the gas-phase dissociative ionization e⁻ + CH2F2 → CHF2⁺ + H + 2 e⁻ was studied in PBE0-D3(BJ)//ωB97X-D3(BJ), where its thermodynamic threshold energy at 0 K equals 12.90 eV.
A Zn atom (bonded to 5 O; 3.81 Å from the defect) at an O vacancy holding one H (charge +1; as H on metal; the missing O was bonded to 2 Ga and 1 Zn; nearest metals Ga at 1.7 Å, Zn at 1.8 Å, Ga at 2.1 Å, Zn at 3.6 Å and In at 3.6 Å) in amorphous InGaZnO4 (cooled at 3 K/ps) was studied in r2SCAN (remark: such values missed their lab check; a learned potential made the glass; includes a lasting rearrangement of the glass), where its nuclear quadrupole coupling constant C_Q of ⁶⁷Zn equals -23.8 MHz and its asymmetry parameter η of the electric field gradient tensor equals 0.27.
Within r2SCAN, a gold interstitial defect (Auᵢ) in beta-Si₃N₄ (in its lowest form at each charge) (remark: the supercell may bias an open shell's anisotropy; not checked against measurements) is found to have a lowest principal elastic dipole moment at charge 0 (positive sign: defect expands the lattice) of 5.1 eV, a median of the three elastic dipole tensor eigenvalues for the defect with charge 0 (positive when the crystal tends to expand) of 10.2 eV and a largest eigenvalue of the defect force-dipole tensor at charge 0 (positive when the defect expands the lattice) of 10.2 eV.
Within PBE0-D3(BJ)/SMD//B3LYP-D4 with no outer waters and a literature proton hydration energy, the aqueous equilibrium [CoCl(H2O)5]⁺ ⇌ [CoCl(OH)(H2O)3] + H2O + H⁺ (remark: the same calculation in ωB97M-V/SMD missed its lab check; the method's mean absolute error on like measurements is 4.1 log units) is found to have a −log Ka at 25 °C of 10.2.
Within HSE06, Zn on Si's site next to Zn on Si's site in diamond cubic Si [Fd-3m] (charge +1, spin 1/2, about C2h symmetry, nucleus: Si with 4 Si at 2.35 to 2.36 Å, 3.79 Å from the atom with the most spin, mean of 4 alike) (remark: probably depends on the cell's size; sensitive to the k-mesh) is found to have a local spin population from Voronoi analysis of 0.017 electrons, an integrated s spin density inside the atomic PAW sphere of 0.001 electrons, a p-orbital spin population in the atom's PAW sphere of 0.008 electrons and a Nd↑ − Nd↓ in the atom's PAW sphere of 0.001 electrons.
Within transition-state theory on RPBE with PBEsol's prefactor, a Ru adatom on Ir(110) (remark: the same calculation in r2SCAN+rVV10 missed its lab check on barriers; functionals disagree on its spin; the prefactor is assumed, and may be tenfold off) is found to have an adatom-surface atom exchange rate per path at 25 °C of 4.3e-05 s⁻¹, an adatom-surface atom exchange rate per path at 100 °C of 0.085 s⁻¹, an adatom-surface atom exchange rate per path at 250 °C of 490 s⁻¹ and an adatom-surface atom exchange rate per path at 400 °C of 60000 s⁻¹.
Within ωB97X-D3(BJ), gaseous MoO3⁻ (doublet, anion of: molybdenum trioxide) is found to have a harmonic wave number ν̃ of vibration 1 of 6 in order of increasing energy of 142 cm⁻¹, a harmonic wave number ν̃ of vibration 2 of 6 in order of increasing energy of 317 cm⁻¹, a harmonic wave number ν̃ of vibration 3 of 6 in order of increasing energy of 321 cm⁻¹, a harmonic wave number ν̃ of vibration 4 of 6 in order of increasing energy of 942 cm⁻¹, a harmonic wave number ν̃ of vibration 5 of 6 in order of increasing energy of 942 cm⁻¹ and a harmonic wave number ν̃ of vibration 6 of 6 in order of increasing energy of 974 cm⁻¹.
Within r²SCAN-D4//ωB97X-D3(BJ), electron-impact ion-pair formation from gas-phase MoO₂F₂ giving MoOF₂⁺ and O⁻ (remark: not checked against measurements) is found to have a thermodynamic threshold energy at 0 K of 14.52 eV.
Within ωB97M-V//ωB97X-D3(BJ), the gas-phase dissociative ionization e⁻ + ScS → Sc + S⁺ + 2 e⁻ (remark: not checked against measurements) is found to have a thermodynamic threshold energy at 0 K of 14.95 eV.
an isolated pair of neutral S and As atoms (lowest electronic state found, head-on collision, by centre-of-mass energy) was studied in scalar-relativistic PBE0 (remark: not checked against measurements), where its distance of closest approach r0 at E = 1 eV equals 1.594 Å, its distance of closest approach r0 at E = 3 eV equals 1.540 Å, its distance of closest approach r0 at E = 10 eV equals 1.417 Å, its distance of closest approach r0 at E = 30 eV equals 1.235 Å, its distance of closest approach r0 at E = 100 eV equals 0.969 Å and its distance of closest approach r0 at E = 300 eV equals 0.722 Å.
An iridium interstitial defect (Irᵢ) in m-HfO₂ (net spin 2 μB at charge +5 and 1 μB at charge +4) was studied in HSE06 (remark: an unsure charge correction; such energies were too low in their lab check), where its vertical transition energy for radiative electron capture, initial charge state +5 equals 4.77 eV.
Within r²SCAN+rVV10, P21/c HfO₂ co-doped with 12.5% Al on the cation sublattice and 6.25% F on the anion sublattice (stress-free, one quasi-random Hf28Al4O60F4 cell) is found to have a mass per unit volume of 9.409 g/cc and an effective polar optical phonon frequency of 340 cm⁻¹.
Within rev-vdW-DF2, SiH₃SiHSiH₃(ads) → SiH₃SiH(ads) + SiH₃(ads) on NiSi₂(111) with Si termination (remark: not checked against measurements) is found to have a reaction energy relative to isolated adsorbed species, without coadsorbate interactions of -0.30 eV.
The reaction CH3* + H* → CH4(g) (recombinative desorption) at two neighbouring top atoms (Ga-CH3 and Ga-H) on In₀.₂₅Ga₀.₇₅N(0001) surface with spectator H adatoms away from the reaction site (H on three top atoms in four, 1.11 nm² cell) was studied in rev-vdW-DF2//r²SCAN+rVV10 (remark: r2SCAN+rVV10 missed its lab check on barriers; one random arrangement of the alloy), where its forward activation energy equals 2.25 eV and its reverse barrier from the adsorbed products equals 0.76 eV.
Y₂Ir₃Si₅ [Ibam] (r2SCAN structure, axes c < a < b) was studied in r2SCAN, where its product of bulk resistivity and electron mean free path for current along a, with constant mean free path equals 36.4 ×10⁻¹⁶ Ω m², its ρ₀λ product along b (constant mean free path approximation) equals 31.5 ×10⁻¹⁶ Ω m², its resistivity–mean free path product for transport along c, constant-λ approximation equals 23.4 ×10⁻¹⁶ Ω m² and its resistivity scaling figure of merit ρλ (constant-λ approximation, from orientation-averaged σ) equals 29.4 ×10⁻¹⁶ Ω m².
gaseous OsOCl2⁻ (doublet, anion of: dichlorooxoosmium) was studied in ωB97X-D3(BJ), where its harmonic wave number ν̃ of vibration 1 of 6 in order of increasing energy equals 96 cm⁻¹, its harmonic wave number ν̃ of vibration 2 of 6 in order of increasing energy equals 118 cm⁻¹, its harmonic wave number ν̃ of vibration 3 of 6 in order of increasing energy equals 191 cm⁻¹, its harmonic wave number ν̃ of vibration 4 of 6 in order of increasing energy equals 353 cm⁻¹, its harmonic wave number ν̃ of vibration 5 of 6 in order of increasing energy equals 374 cm⁻¹ and its harmonic wave number ν̃ of vibration 6 of 6 in order of increasing energy equals 1038 cm⁻¹.
Within rev-vdW-DF2, a 4-atom Pd cluster on α-cristobalite SiO2(101) with 4.9 single silanols per nm² (lowest form found, unreacted with the surface) (remark: the same calculation in r2SCAN+rVV10 missed its lab check; may include a change of the surface itself) is found to have a per-atom dissociation energy of the supported cluster into isolated adatoms of 0.85 eV, a per-atom energy with the bulk metal as zero of 2.02 eV, an Eb/n relative to isolated gas-phase atoms (positive = bound) of 2.00 eV and a splitting energy into 2-atom + 2-atom adsorbed clusters of 2.34 eV.
Within scalar-relativistic LDA, a neutral Nb atom interacting with a neutral Os atom in vacuum (lowest electronic state found, relative to the separate atoms) (remark: not checked against measurements; lacks spin-orbit coupling, which matters here) is found to have a V(r = 1.8 Å) of -6.824 eV and a V(r = 2 Å) of -8.096 eV.
The reaction Ru(tmm)(CO)3 → Ru(tmm)(CO)2* + CO* (Ru(tmm)(CO)3 = tricarbonyl(trimethylenemethane)ruthenium) at a full inhibitor layer of ethanol (bound by EtOH → C2H5O* + ½ H2; 4.2 per nm²) on bare Pt(111) surface (1.67 nm² cell, gas at 10 Pa) was studied in transition-state theory on optB88-vdW//r²SCAN+rVV10 (remark: not checked against measurements; from a constrained structure, not a true saddle; the reference layer relaxed to a lower form; the top may be a constrained point on the way into the layer; with estimated vibrations), where its log₁₀ of the net reaction rate per surface site (s⁻¹) at 150 °C, side reactions ignored equals -25.9, its log₁₀ of the net reaction rate per surface site (s⁻¹) at 250 °C, side reactions ignored equals -21.3 and its log₁₀ of the net reaction rate per surface site (s⁻¹) at 350 °C, side reactions ignored equals -18.2.
CH₃* → CH₂* + H* on the Al-terminated RuAl(100) surface was studied in harmonic transition-state theory on optB88-vdW//rev-vdW-DF2 (remark: the same calculation in rev-vdW-DF2 missed its lab check on barriers), where its log₁₀ of the forward rate constant kf (s⁻¹) at 200 °C equals -8.2, its log₁₀ of the forward rate constant kf (s⁻¹) at 300 °C equals -4.7, its log₁₀ of the forward rate constant kf (s⁻¹) at 400 °C equals -2.2 and its log10 of the reverse reaction rate per site in s⁻¹ at unit coverages and 300 °C equals 1.6.
Within B2GP-PLYP-D3(BJ)//ωB97X-D3(BJ), the gas-phase dissociative ionization e⁻ + PHEt → PEt⁺ + H + 2 e⁻ (remark: not checked against measurements) is found to have a thermodynamic threshold energy at 0 K of 11.27 eV.
Within rev-vdW-DF2, the reaction Al(N(CH3)2)3* + Ti(N(CH3)2)2Cl2* → Al(N(CH3)2)3Cl* + Ti(N(CH3)2)2Cl* on Al-terminated γ-TiAl(110) (remark: this method missed its lab check) is found to have an Ea relative to separately adsorbed reactants of 1.57 eV.
Within transition-state theory on r²SCAN+rVV10, the reaction [C2H3O2]* + HfCp(NMe2)3 → NMe2* + [C2H3O2]Hf(C5H5)(NMe2)2* (HfCp(NMe2)3 = (cyclopentadienyl)tris(dimethylamido)hafnium) at a full inhibitor layer of acetic acid (bound by AcOH → C2H3O2* + ½ H2; 6.7 per nm²), less one molecule per cell, on bare Cu(111) surface (1.48 nm² cell, gas at 10 Pa) (remark: not checked against measurements; an unconfirmed saddle; with estimated vibrations) is found to have a log₁₀ of the Arrhenius prefactor for the surface reaction starting from the adsorbed state, in s⁻¹, at 250 °C of 12.7 and a log10(k/s⁻¹) from the adsorbed state at 250 °C of -3.7.
the gas-phase silylation reaction TiBr₄ + SiHCl₃ → Ti(SiCl₃)Br₃ + HBr was studied in r²SCAN-D4//ωB97X-D3(BJ) (remark: not checked against measurements), where its molar reaction enthalpy ΔrH at T = 298 K equals 168.2 kJ/mol.